1. shorted metal-ferroelectric-metal structure of Pca2_1 ZrO₂(001) with Ti-terminated TiN(111) as top and bottom electrodes, 8 cation planes thick, rock-salt TiN strained to fit the film, abrupt single-domain model, polarization counted from cubic fluorite, with 1/2 O removed and 1/2 N added for each outermost cation at its top interface, polarized away from the top interface, at the interface that the polarization points toward: r2SCAN+rVV10 (remark: not checked against measurements; the film reconstructed here) areal density of contacts between oxygen in the film and titanium in the electrode 22.5 per nm², minimum distance between O in the film and Ti in the electrode 2.01 Å, interatomic distance averaged over O(film)···Ti(electrode) contacts 2.15 Å, areal density of contacts between zirconium in the film and titanium in the electrode 23.8 per nm², minimum distance between Zr in the film and Ti in the electrode 2.74 Å, interatomic distance averaged over Zr(film)···Ti(electrode) contacts 3.24 Å
2. shorted metal-ferroelectric-metal structure of Pca2_1 Hf₀.₅Zr₀.₅O₂(001) with Ti-terminated TiN(111) as top and bottom electrodes, 8 cation planes thick, ordered alloy, rock-salt TiN strained to fit the film, abrupt single-domain model, polarization counted from cubic fluorite, with Hf in place of all the outermost cations at its top interface, polarized away from the top interface, at the interface that the polarization points away from: r2SCAN+rVV10 (remark: not checked against measurements; the film became distorted at an interface) areal density of contacts between oxygen in the film and titanium in the electrode 22.7 per nm², minimum distance between O in the film and Ti in the electrode 2.07 Å, interatomic distance averaged over O(film)···Ti(electrode) contacts 2.16 Å, areal density of contacts between hafnium in the film and titanium in the electrode 26.5 per nm², minimum distance between Hf in the film and Ti in the electrode 2.89 Å, interatomic distance averaged over Hf(film)···Ti(electrode) contacts 3.42 Å
3. shorted metal-ferroelectric-metal structure of Pca2_1 HfO₂(001) with Ti-terminated TiB₂(0001) as top and bottom electrodes, 8 cation planes thick, AlB2-type TiB2 strained to fit the film, abrupt single-domain model, polarization counted from cubic fluorite, at the interface that the polarization points away from: r2SCAN+rVV10 (remark: not checked against measurements) areal density of contacts between oxygen in the film and titanium in the electrode 22.9 per nm², minimum distance between O in the film and Ti in the electrode 2.05 Å, interatomic distance averaged over O(film)···Ti(electrode) contacts 2.16 Å, areal density of contacts between hafnium in the film and titanium in the electrode 25.5 per nm², minimum distance between Hf in the film and Ti in the electrode 2.99 Å, interatomic distance averaged over Hf(film)···Ti(electrode) contacts 3.43 Å